* MgHgSe₂ (space group Cm, No. 8): optB86b-vdW (remark: doubtful: it includes the strain energy of another functional's geometry) E_f -0.69 eV/atom
* Cd₄Sn₂SeTe₅ (space group P3m1, No. 156): mBEEF E_f -0.31 eV/atom
* Ba5P4 (space group Cmce), +1.5% biaxial strain in the (001) plane: r²SCAN maximum first-shell Ba–neighbour separation r_max 4.046 Å, strain along the (001) plane normal -0.866 %
* CsRbLi4Cl6 (space group C2/m): SevenNet-0+D3(BJ) (machine-learned potential) E_f -2.04 eV/atom
* SrCaY2Au4Zn4 (space group C2/m), -1.2% biaxial strain in the (001) plane: GGA-PBEsol (remark: doubtful: the average over energy may be far from the value at the Fermi level itself, and can even change the other way) density of states within about 0.4 eV of the Fermi energy 0.618 states/eV per atom
* NiPt₅Co₂ (space group I4/mmm, No. 139): GGA-PBEsol bulk modulus B0 260 GPa
* BaNa₂Mg (space group Fm3̄m, No. 225): r²SCAN E_f 0.07 eV/atom
* TiTaNi2Al4 (space group Pmm2), -1% uniaxial strain along [001]: EAM (force field) (remark: doubtful: it relaxed to a cell whose proportions differ from the given one's by over 8%) strain energy per atom 0.280 meV atom⁻¹, uniaxial tensile stress (negative in compression) -0.567 GPa
* LiHfPtGa (space group F-43m): MACE-MPA-0 (machine-learned potential) bulk modulus B0 166 GPa
* GdTeSe₂O (space group P4/nmm, No. 129): SevenNet-l3i5 (machine-learned potential) frequency of the lowest Γ-point optical mode (negative values denote imaginary frequencies) 28.82 1/cm
* GaAl₂As₃ (space group I4̄m2, No. 119), at 3 GPa: r²SCAN (remark: without LO-TO splitting) highest phonon wavenumber at q = 0 (without LO–TO splitting) 408 1/cm
* Ir₂SnPb₃ (space group Pn3̄m, No. 224), applied [001]–[110] shear of +3%: GGA-PBEsol strain energy per atom 0.775 meV atom⁻¹, shearing stress 0.350 GPa